Computed values

Crystal	Symmetry	Functional	Remark	Highest zone-center phonon frequency [cm⁻¹]
Cd2AgMg	#225	PET-OMat-S (machine-learned potential)	without LO-TO splitting	190